First-principles data

B2 CoAl (Pm-3m), Au substituting for Al, 1 in 16 by DFT (PBEsol) => substitution energy E_sub 2.27 eV
beta-GaSe (P63/mmc), Pd substituting for Ga, 1 in 16 by rev-vdW-DF2 (remark: doubtful) => substitution energy E_sub 1.70 eV
hexagonal perovskite Ba5Nb4O15, Ni_Nb (3-fold site), 1-in-4 replacement by DFT (PBEsol) => substitution energy E_sub 9.94 eV
Zr2PdAu (P4/mmm), Cd substituting for Au, 1 in 8 by HSE06 hybrid DFT => substitution energy E_sub 0.95 eV
cubic Laves phase Cr2Ta, Nb_Cr, 1-in-16 replacement by r²SCAN-L (remark: doubtful: it includes the strain energy of another functional's geometry) => substitution energy E_sub 0.66 eV
GeHf2 (#140), Sc_Hf, 1-in-16 replacement by SevenNet-l3i5 (machine-learned potential) => substitution energy E_sub 0.00 eV
SnGe6Si (Cm), In substituting for Ge (site 4 of 12), 1 in 36 by r2SCAN meta-GGA => substitution energy E_sub 0.39 eV
Cd2HgS3 (Cm), Se substituting for S (site 2 of 6), 1 in 18 by r²SCAN+SOC (remark: doubtful: it includes the strain energy of another functional's geometry) => substitution energy E_sub 0.12 eV
Ca2IrLa2 (#10), Pt_Ir, 1-in-6 replacement by optB88-vdW (remark: doubtful: it includes the strain energy of another functional's geometry) => substitution energy E_sub -0.69 eV
Hf2NbC3 (P-3m1), Ti substituting for Hf, 1 in 8 by DFT (PBEsol) => substitution energy E_sub 0.41 eV
As2Ge2Te5 (#164), W_As, 1-in-8 replacement by HSE06 hybrid DFT (remark: doubtful: it includes the strain energy of another functional's geometry) => substitution energy E_sub 0.62 eV
Ti4Pd (I4/mmm), Nb substituting for Ti (next to 1 Pd and 13 Ti), 1 in 20 by r2SCAN meta-GGA => substitution energy E_sub -0.19 eV